First-principles data

formula	space group	case	functional	remark	theoretical band gap E_g [eV]	measured
cubic Cs2InCrCl6	Fm-3m, cubic	-	MVS	not the ground state	1.01	-
trigonal SnSeTe	P-3m1, trigonal	-	r2SCAN+D3(BJ)	-	0.00	-
trigonal Hf4SnS9Te	P3m1, trigonal	-	r2SCAN+D3(BJ)	-	0.00	-
rhombohedral NiCdF6	R-3, rhombohedral	+2% [0001] uniaxial strain	DFT-HSE06	-	3.85	-
hexagonal Zr6CrSb2	P-62m, hexagonal	-1.5% [1-100] uniaxial strain	PBEsol+DMFT	-	0.00	-
orthorhombic MgGa2O4	Cmce, orthorhombic	-	DFT-PBEsol	-	1.84	-
trigonal Fe2Ni	P-3m1, trigonal	-	WC	-	0.00	-
monoclinic Bi3SbSeTe5	Pm, monoclinic	-	r2SCAN+D3(BJ)	-	0.47	-
orthorhombic AuAg2	Immm, orthorhombic	-	DFT-PBEsol	-	0.00	-
Ag2HgGeSe4	Pmn21	-1% biaxial strain in the (001) plane	DFT-r2SCAN	-	0.00	-
orthorhombic Ta4ReWTiMn	Pmm2, orthorhombic	-	DFT-HSE06	-	0.00	-
orthorhombic Lu6AsS4	Cmcm, orthorhombic	-	DFT-HSE06	-	0.00	-
Na2H16SO12	P-1	+2.25% biaxial strain in the (001) plane, other dimensions held	HSE06+D3	-	6.92	-
orthorhombic Ba3ZrTi2O9	Amm2, orthorhombic	(001) plane strained biaxially by -1%	DFT-HSE06	-	3.61	-
Na2SrSe2	P-3m1	+2% biaxial strain in the (11-20) plane, other dimensions held	mTASK	-	5.55	-
GaB4AsSb4	Cm	-	optB88-vdW	-	0.15	-
tetragonal SrAg4Ge3	P4/mmm, tetragonal	-	HSE12s+SOC	-	0.00	-
orthorhombic Cu4InGaAl2S8	Amm2, orthorhombic	uniaxial [100] strain of +2%, laterally clamped	DFT-HSE06	-	1.84	-
MoNbAs3	C2/m	-2.4% biaxial strain in the (100) plane	DFT-HSE06	-	0.00	-
triclinic TlC4O2F2	P-1, triclinic	-0.75% [010] uniaxial strain	DFT-HSE06	doubtful: it relaxed to a cell whose proportions differ from the given one's by over 8%	4.41	-
tetragonal Cs4RbLiO2Se	P4/mmm, tetragonal	-	HSEsol	-	1.87	-
tetragonal Ba2IrRhBi2F2	P-4m2, tetragonal	-	WC	-	0.00	-
hexagonal InGaO3	P63/mmc, hexagonal	-	DFT-HSE06	-	3.30	InGaO3 (β-Ga2O3 type, C2/m): band gap 3.3 eV (approximate)
Ca4N2HCl	R-3m	-	evGW0@r2SCAN	-	3.56	-